First-principles data

At the r²SCAN+rVV10 level, the Hf2Zr3P2Te4 (0001) surface (R-3m) (Te termination above Hf) shows an energy per unit area to cleave the crystal of 22.9 meV/Å^2 and a scalar surface stress ½ Tr f (positive if tensile) of 0.1 N/m.

At the r²SCAN+rVV10 level, the (100) surface of AgVP2S6 (P2/c) (ending in S over 2 S) shows an energy per unit area to cleave the crystal of 17.7 meV/Å^2 and a scalar surface stress ½ Tr f (positive if tensile) of 0.0 N/m.

According to r²SCAN+rVV10, the Bi3Te4 (0001) surface (R-3m) (Te termination above Bi) has an energy per unit area to cleave the crystal of 21.2 meV/Å^2 and a scalar surface stress ½ Tr f (positive if tensile) of 0.4 N/m.

According to r²SCAN+rVV10, the CrAsS4 (100) surface (C2/m) (2 S termination above CrAs) has an energy per unit area to cleave the crystal of 20.1 meV/Å^2 and a scalar surface stress ½ Tr f (positive if tensile) of 0.1 N/m.